DFT results

According to r2SCAN meta-GGA, MgZn<sub>3</sub>Se<sub>3</sub>Te (P3m1) (remark: without LO-TO splitting) has a highest Γ-point phonon frequency of 306 cm⁻¹.